Simulation summary

## YNi2In (R-3m), (11-20) surface, d_slab = 4.4 Å
PBEsol results
density of states N(E) averaged over approximately E_F ± 0.2 eV: 0.590 states/eV per atom

## Zr2NbSe6 (C2/m), sheet, 1 layer
HSE03 results
density of states N(E) averaged over approximately E_F ± 0.2 eV: 0.310 states/eV per atom

## FePt2Au (P4/mmm), (110) surface, d_slab = 7.8 Å
PBEsol results
density of states N(E) averaged over approximately E_F ± 0.2 eV: 0.844 states/eV per atom
spin polarization near the Fermi level: -34.39 %
max. atomic spin moment m_s: 3.120 μ_B

## SnHgS2 (P-1)
PBEsol results
density of states N(E) averaged over approximately E_F ± 0.2 eV: 0.349 states/eV per atom
VRH shear modulus G: 17.37 GPa
Hill Young's modulus E_H: 45.78 GPa
VRH Poisson's ratio: 0.318
longitudinal wave speed c_L in a polycrystal: 3.075 km/s
speed of sound (shear waves, polycrystal): 1.590 km/s

## CrRh2 (Cmcm), (010) surface, 20.5 Å film
PBEsol results
density of states N(E) averaged over approximately E_F ± 0.2 eV: 1.188 states/eV per atom

## Sc3Te2Se2 (C2/m), (110) surface, 11.1 Å film
HSE06 results
density of states N(E) averaged over approximately E_F ± 0.2 eV: 0.226 states/eV per atom

## Ba2SnBi2 (P4/mbm)
PBEsol results
remark: doubtful
density of states N(E) averaged over approximately E_F ± 0.2 eV: 0.515 states/eV per atom

## Ti2NiAu (P4mm), (110) surface, 6.7 Å film
PBEsol results
density of states N(E) averaged over approximately E_F ± 0.2 eV: 0.828 states/eV per atom

## ScAg2Zn (P4mm), (110) surface, d_slab = 7.0 Å
r²SCAN+D3(BJ) results
density of states N(E) averaged over approximately E_F ± 0.2 eV: 0.616 states/eV per atom

## Sc2Ni2Zn, (010) film, about 8 Å thick (on the ordered crystal's own axes), with Co for the outermost Ni
HISS results
density of states N(E) averaged over approximately E_F ± 0.2 eV: 0.434 states/eV per atom

## TaV5C4 (C2/m), (100) surface, 6.1 Å film
r²SCAN+SOC results
density of states N(E) averaged over approximately E_F ± 0.2 eV: 0.993 states/eV per atom

## Sc3CuAl2 (P4/mmm), (101) surface, d_slab = 15.3 Å
HISS results
density of states N(E) averaged over approximately E_F ± 0.2 eV: 0.389 states/eV per atom

## BaSr2Mg2In2 (R-3m)
r²SCAN-L results
density of states N(E) averaged over approximately E_F ± 0.2 eV: 0.490 states/eV per atom

## Be2Hf (P6/mmm), (11-20) surface, 5.7 Å film
r2SCAN results
density of states N(E) averaged over approximately E_F ± 0.2 eV: 0.803 states/eV per atom

## Ti4AlSb, (110) slab, approximately 10 Å thick, indexed in the ordered unit cell, with Sc on the outermost Ti sites
PBEsol results
density of states N(E) averaged over approximately E_F ± 0.2 eV: 1.063 states/eV per atom
spin polarization near the Fermi level: 11.07 %
max. atomic spin moment m_s: 0.070 μ_B

## RuNi5 (Pmmn), (010) surface, d_slab = 15.0 Å
r²SCAN+rVV10 results
density of states N(E) averaged over approximately E_F ± 0.2 eV: 0.922 states/eV per atom
spin polarization near the Fermi level: -52.02 %
max. atomic spin moment m_s: 1.553 μ_B

## Ni2AgCu5 (Pmm2), (110) surface, d_slab = 4.2 Å
HSE06 results
density of states N(E) averaged over approximately E_F ± 0.2 eV: 0.362 states/eV per atom

## TaW3Mo4 (Immm), (010) surface, d_slab = 6.7 Å
HSE06 results
density of states N(E) averaged over approximately E_F ± 0.2 eV: 0.719 states/eV per atom

## ScPd2Sn (P63/mmc), (10-10) surface, d_slab = 7.7 Å
PBEsol results
density of states N(E) averaged over approximately E_F ± 0.2 eV: 0.716 states/eV per atom

## Ti2WAl (Fm-3m), (110) surface, d_slab = 11.1 Å
PBEsol results
remark: doubtful: the average over energy may be far from the value at the Fermi level itself, and can even change the other way
density of states N(E) averaged over approximately E_F ± 0.2 eV: 0.941 states/eV per atom

## RhPt3 (I4/mmm), (100) surface, d_slab = 9.7 Å
OFR2 results
density of states N(E) averaged over approximately E_F ± 0.2 eV: 1.848 states/eV per atom

## L12 NbRu3, (311) surface, d_slab = 7.0 Å
LDA results
density of states N(E) averaged over approximately E_F ± 0.2 eV: 1.128 states/eV per atom

## YIrPtSi2 (P4/nmm), (100) surface, d_slab = 8.2 Å
optB88-vdW results
density of states N(E) averaged over approximately E_F ± 0.2 eV: 0.531 states/eV per atom

## NbNiGe (I4/mmm), (001) surface, d_slab = 6.4 Å
HSEsol results
density of states N(E) averaged over approximately E_F ± 0.2 eV: 0.256 states/eV per atom